Simulation summary

r2SCAN meta-GGA run on Ta2CoB3 (P6/mmm, #191), (20-21) face, NSP calculation finished: WF = 4.62 eV
r2SCAN meta-GGA run on TmNi2RuBe2 (Cmmm), (131) surface, no spin finished: WF = 4.21 eV
r2SCAN meta-GGA run on Zr3P (I-4, #82), (100) face finished: WF = 3.35 eV
r2SCAN meta-GGA run on ZrTa2GaC2 (P63/mmc, #194), (10-10) face finished: WF = 3.92 eV
r2SCAN meta-GGA run on TaNb6W3 (P21/m, #11), (31-1) face finished: WF = 4.65 eV
r2SCAN meta-GGA run on NbW9 (P2/m, #10), (012) face finished: WF = 4.22 eV
r2SCAN meta-GGA run on ErIrB4 (Pbam, #55), (211) face finished: WF = 4.26 eV
r2SCAN meta-GGA run on HfNi4Be2Si2 (P4/mmm, #123), (111) face, NSP calculation finished: WF = 4.49 eV
r2SCAN meta-GGA run on Zr2Te (P-62m), (30-32) surface finished: WF = 3.74 eV
r2SCAN meta-GGA run on TiIr5Si (P4/mmm), (111) surface finished: WF = 5.00 eV
DFT (PBEsol) run on Ti3P (Cmcm, #63), (130) face finished: WF = 4.10 eV
r2SCAN meta-GGA run on CsCl-type MgPd, (111) face finished: WF = 4.01 eV